Calculated properties

Task: estimate the isotropic Eliashberg theory in PBEsol result for NdSbTe in P4/nmm.
Answer: superconducting temperature by isotropic Eliashberg theory 0.0 K

Q: What does isotropic Eliashberg theory in PBEsol give for hexagonal Pt3NaB in No. 191?
A: The superconducting temperature by isotropic Eliashberg theory is 0.0 K.

Q: What does isotropic Eliashberg theory in PBEsol give for tetragonal Sn3PtBa in No. 107?
A: The superconducting temperature by isotropic Eliashberg theory is 0.0 K.

Task: estimate the isotropic Eliashberg theory in PBEsol result for hexagonal Al2Ti3Hf in No. 187.
Answer: superconducting temperature by isotropic Eliashberg theory 1.1 K